compound & symmetry & case & theory & work function [eV] \\
\hline
Ag$_2$TcBr$_6$ & No. 148 & nanosheet, 1L & rVV10 & 5.93 \\
Ni$_3$Cu & No. 166 & (11$\bar{2}$0) face, 6.2-Å-thick slab & r²SCAN & 4.48 \\